At the transition-state theory on rev-vdW-DF2//r²SCAN+rVV10 level, the reaction C2H5* → H* + C2H4(g) (β-hydride elimination; the group's β H atom goes to the Si atom that bore the alkyl) at two neighbouring top atoms (Si-C2H5 and Si-H) on otherwise H-covered (0001) surface of 4H-SiC (in-plane supercell area 0.98 nm²) (remark: not checked against measurements) shows a log10[k(1100 °C)/s⁻¹] of 0.5, a log10[k(1350 °C)/s⁻¹] of 2.5 and a log10[k(1600 °C)/s⁻¹] of 4.0.
At the transition-state theory on RPBE//r²SCAN+rVV10 level, the reaction GeH2* → GeH* + H* (decomposition of an adsorbed fragment; the group's H moves to a surface Ge atom that is bonded to its site) bridging neighbouring atoms of two dimers in one row (Ge and Ge) on otherwise bare Si(001)-2×1 with a single-atomic-layer Ge termination (in-plane supercell area 2.36 nm²) (remark: r2SCAN+rVV10 missed its lab check on barriers; a lower path may exist; the reference surface relaxed to a lower form) shows a log10[k(400 °C)/s⁻¹] of 6.0, a log10[k(600 °C)/s⁻¹] of 7.7, a log10[k(800 °C)/s⁻¹] of 8.7 and a log10[k(1000 °C)/s⁻¹] of 9.4.
At the transition-state theory on rev-vdW-DF2//r²SCAN+rVV10 level, the reaction AsH3(g) → AsH2* + H* (dissociative adsorption) at the two atoms of one dimer (bare Si and bare Si) on clean Si(001)-2×1 with a single P atom immediately beneath the site (in-plane supercell area 2.36 nm²) (remark: r2SCAN+rVV10 missed its lab check on barriers; a lower path may exist; the adsorbed state is at another site) shows a base-10 logarithm of the rate constant (s⁻¹) at 400 °C, with the adsorbed state as the initial state of 8.3, a base-10 logarithm of the rate constant (s⁻¹) at 600 °C, with the adsorbed state as the initial state of 9.2, a base-10 logarithm of the rate constant (s⁻¹) at 800 °C, with the adsorbed state as the initial state of 9.8 and a base-10 logarithm of the rate constant (s⁻¹) at 1000 °C, with the adsorbed state as the initial state of 10.2.
At the transition-state theory on ωB97M-V//r²SCAN+rVV10 with a CCSD(T) cluster correction level, the etch step (*N)SiF3 + HF(g) + NH3(g) → *NH + NH3(g) + SiF4(g) (HF breaking the last Si-N back bond, with NH3 as the proton's relay; once the site has reacted with 2 HF; the site also has a dative bond) on β-Si3N4(0001) surface with 6.0 NH2 and 6.0 NH groups per nm² (1.50 nm² slab cell) (remark: r2SCAN+rVV10 missed its lab check on barriers; the reference surface relaxed to a lower form) shows a base-10 logarithm of the forward rate constant in s⁻¹ at 25 °C, with the adsorbed state as the initial state of -3.7, a base-10 logarithm of the forward rate constant in s⁻¹ at 250 °C, with the adsorbed state as the initial state of 3.1 and a base-10 logarithm of the forward rate constant in s⁻¹ at 600 °C, with the adsorbed state as the initial state of 6.8.
According to transition-state theory on ωB97M-V//r²SCAN+rVV10, the reaction Cl* + H* → HCl(g) (recombinative desorption) at the two atoms of one dimer (Si-Cl and Si-H) on otherwise H-covered Si0.75Ge0.25(001)-2×1, strained to the lattice of Si (−1.0%) (2.36 nm² cell) (remark: r2SCAN+rVV10 missed its lab check on barriers; one random arrangement of the alloy; the products lie above the transition state; the saddle may be that of another motion) has a log10[k(400 °C)/s⁻¹] of -6.5, a log10[k(600 °C)/s⁻¹] of -1.6, a log10[k(800 °C)/s⁻¹] of 1.5 and a log10[k(1000 °C)/s⁻¹] of 3.6.
At the transition-state theory on r²SCAN+rVV10 level, the reaction O-SiMe2(NMe2)* → O-SiHMe2* + MeN=CH2 (β-hydride elimination; following O-H* + SiMe2(NMe2)2 → O-SiMe2(NMe2)* + HNMe2; the grafted Si is bonded to one O of the surface) on OH-terminated α-cristobalite SiO2(101), 4.9 single SiOH/nm² (in-plane supercell area 1.63 nm²) (remark: not checked against measurements) shows a log10[k(100 °C)/s⁻¹] of -33.4, a log10[k(200 °C)/s⁻¹] of -23.4, a log10[k(300 °C)/s⁻¹] of -16.9 and a log10[k(400 °C)/s⁻¹] of -12.3.
According to transition-state theory on HSE06-D3(BJ)//r²SCAN+rVV10 with a CCSD(T) cluster correction, the reaction SnCl4(g) + H* → SnCl3* + HCl(g) (exchange with a surface group; the two bonds swap partners) at a surface Si atom at a step's edge on hydrogen-terminated Si(001)-2×1 surface with SB steps in the non-rebonded configuration (in-plane supercell area 4.73 nm²) (remark: not checked against measurements) has a base-10 logarithm of the rate constant (s⁻¹) at 800 °C, with the adsorbed state as the initial state of 4.2 and a base-10 logarithm of the rate constant (s⁻¹) at 1000 °C, with the adsorbed state as the initial state of 5.6.
According to transition-state theory on rev-vdW-DF2//r²SCAN+rVV10, the reaction SiH4(g) → SiH3* + H* (dissociative adsorption) at the two atoms of one dimer (bare Ge and bare Ge) on otherwise Cl-saturated Ge(001)(2×1) (in-plane supercell area 2.56 nm²) (remark: r2SCAN+rVV10 missed its lab check on barriers; the adsorbed state is at another site) has a base-10 logarithm of the rate constant (s⁻¹) at 300 °C, with the adsorbed state as the initial state of 6.6, a base-10 logarithm of the rate constant (s⁻¹) at 400 °C, with the adsorbed state as the initial state of 7.7 and a base-10 logarithm of the rate constant (s⁻¹) at 500 °C, with the adsorbed state as the initial state of 8.5.
At the transition-state theory on rev-vdW-DF2//r²SCAN+rVV10 level, the reaction O-H* + ZrCl4 → O-ZrCl3* + HCl (first ligand exchange) on hydroxylated monoclinic HfO2(001), with 7.6 bridging OH per nm² (A_cell = 1.06 nm²) (remark: r2SCAN+rVV10 missed its lab check on barriers; a higher saddle may lie on the way; a lower path may exist; the products lie above the transition state) shows a log_10 k(100 °C) for barrier crossing by the adsorbed reactant (k in s⁻¹) of -0.7, a log_10 k(200 °C) for barrier crossing by the adsorbed reactant (k in s⁻¹) of 2.2, a log_10 k(300 °C) for barrier crossing by the adsorbed reactant (k in s⁻¹) of 4.1 and a log_10 k(400 °C) for barrier crossing by the adsorbed reactant (k in s⁻¹) of 5.5.
According to transition-state theory on rev-vdW-DF2//r²SCAN+rVV10, the reaction O-H* + ZrCl4 → O-ZrCl3* + HCl (first ligand exchange) on (0001)-oriented α-Al2O3 with a hydroxylated surface, 15.3 bridge-bonded OH per nm² (in-plane supercell area 1.37 nm²) (remark: r2SCAN+rVV10 missed its lab check on barriers) has a base-10 logarithm of the rate constant (s⁻¹) at 100 °C, with the adsorbed state as the initial state of 0.4, a base-10 logarithm of the rate constant (s⁻¹) at 200 °C, with the adsorbed state as the initial state of 3.1, a base-10 logarithm of the rate constant (s⁻¹) at 300 °C, with the adsorbed state as the initial state of 4.8 and a base-10 logarithm of the rate constant (s⁻¹) at 400 °C, with the adsorbed state as the initial state of 6.1.
At the transition-state theory on rev-vdW-DF2//r²SCAN+rVV10 level, the etch step *Ti + *Cl → TiCl(g) (the Ti is an adatom, and takes Cl from the terrace) on Ti(0001) with its terrace covered by 0.8 Cl per nm² (1.19 nm² slab cell) (remark: not checked against measurements; its electronic state is in doubt; r2SCAN+rVV10's magnetism here may be an artefact; the products lie above the transition state; the saddle may be that of another motion) shows a lg(k/s⁻¹) for passage over the barrier at 25 °C of 9.7, a lg(k/s⁻¹) for passage over the barrier at 250 °C of 10.9 and a lg(k/s⁻¹) for passage over the barrier at 600 °C of 11.5.
At the transition-state theory on RPBE//r²SCAN+rVV10 level, the reaction Te (adatom) + Si (top layer) → Te (top layer) + Si (adatom) (an adatom's exchange into the top layer) on bare silicon (001) wafer surface, 2×1 reconstructed (in-plane supercell area 2.36 nm²) (remark: not checked against measurements; a structure isn't fully relaxed) shows a log10[k(400 °C)/s⁻¹] of -1.8, a log10[k(600 °C)/s⁻¹] of 1.6, a log10[k(800 °C)/s⁻¹] of 3.8 and a log10[k(1000 °C)/s⁻¹] of 5.2.